Calculated properties

LiCrV2O4 (C2/c) was studied in r²SCAN+U, where its density equals 4.99 g/cm³ and its energy above competing phases equals 23 meV/atom. Within r²SCAN, K2Pd3S4 (Fmmm, No. 69) is found to have a density of 4.11 g/cm³, an energy above competing phases of -31 meV/atom and a cohesive energy of 3.71 eV/atom.